[rev-vdW-DF2//r²SCAN+rVV10] H/Si(110) surface, H-covered everywhere but the reaction site, reaction SiHCl3(g) → SiHCl2* + Cl* (dissociative adsorption) at two top atoms that face each other across a trough (bare Si and bare Si), 1.25 nm² surface cell (remark: not checked against measurements): adsorption energy before reaction (negative if bound) = -0.31 eV, reaction energy relative to the separated reactants = -2.23 eV
[r²SCAN+rVV10] α-cristobalite SiO2(101) with a single-silanol surface concentration of 4.9 × 10¹⁴ cm⁻², reaction O-SnCl3* + NH3 → O-SnCl2(NH2)* + HCl (co-reactant's ligand exchange; following O-H* + SnCl4 → O-SnCl3* + HCl; the grafted Sn is bonded to one O of the surface), 1.63 nm² supercell (remark: not checked against measurements): reactant adsorption energy (negative if bound) = -1.34 eV, reaction energy after byproduct desorption, relative to the separated reactants = 0.56 eV, ΔE_rxn (separated reactants → separated products, best site found) = 0.45 eV, reaction energy ΔE from non-interacting reactants to adsorbed products, desorption not included = 0.04 eV, gaseous product desorption energy = 0.52 eV
[RPBE//r²SCAN+rVV10] Ge(111) surface covered with adsorbed chlorine, reaction GeH4(g) + Cl* → GeH3* + HCl(g) (exchange with a surface group; the two bonds swap partners) at a surface Ge atom, 1.25 nm² surface cell (remark: not checked against measurements): adsorption energy before reaction (negative if bound) = 0.08 eV, net reaction energy including product desorption, from separated reactants to separated products = 0.16 eV
[HSE06-D3(BJ)//r²SCAN+rVV10] amorphous Si3N4 with F and NH surface densities of 4.3 and 4.3 nm⁻², respectively, etch step (*N)3SiF + H(g) → (*N)2SiHF + *N• (H• breaking the Si-N back bond, from the Si side), before the step the site Si has bonds of 1.58 (to F) and 1.73, 1.77 and 1.80 Å (to N), of which the 1.80 Å one breaks, 1.16 nm² slab cell (remark: not checked against measurements; one patch of a glass that a learned potential made; one site of one small amorphous model; the surface is metastable, as it has a lower form): reactant adsorption energy (negative if bound) = 0.03 eV
[ωB97M-V//r²SCAN+rVV10] fluorine-terminated m-HfO2(-111) with a F surface density of 18.3 nm⁻², ligand transfer F* + TiCl4 → Cl* + TiFCl3, which hands Cl to a top Hf atom (originally bonded to 5 F and 3 O; already with 2 Cl in place of as many F; already 2.8 Å from its original site), 1.31 nm² surface cell (remark: not checked against measurements; a ligand has nearly transferred in the adsorbed state; the starting surface has a lower form; the surface is metastable, as it has a lower form): adsorption energy before reaction (negative if bound) = -1.27 eV